First-principles data

beta-quartz-type beryllium difluoride(101̄1) surface, 6.6 Å thick layer
functional: HSE06
electron affinity: 2.03 eV

gallium(III) antimonide-I(110) surface, 8.6 Å thick layer
functional: PBEsol
surface energy: 0.56 J/m²

Ti₃CN₂(101̄0) surface [#164], 7.8 Å thick layer
functional: PBEsol
remark: doubtful: the average over energy may be far from the value at the Fermi level itself, and can even change the other way
density of states within about 0.2 eV of the Fermi level: 0.402 states/eV per atom

ordered Mg₀.₅Zn₀.₅O(110) surface [#123], 6.4 Å thick layer
functional: PBE+D3
remark: doubtful: it includes the strain energy of another functional's geometry
surface energy: 1.16 J/m²

Cd₆TeS₃Se₂ [#8]
functional: PBE+D3
remark: doubtful: it includes the strain energy of another functional's geometry
energy of formation: -0.61 eV per atom

MoWSSe₃ [#156], neutral Se vacancy (V_Se) (site 2 of 3), 24-atom supercell
functional: r²SCAN+D3(BJ)
mean outward shift of the defect site's first shell of neighbours: -0.075 Å
largest shift of a host atom: 0.095 Å

SnSi3Ge3C [Cm]
functional: r2SCAN
mean distance from Ge to its 4 nearest neighbours: 2.387 Å
mean distance from C to its 4 nearest neighbours: 2.090 Å

KYS2 [R-3m], As substituting for S, 12.5% As
functional: PW91
net spin moment of the cell: 0.931 μB
largest spin moment on one atom: 0.225 μB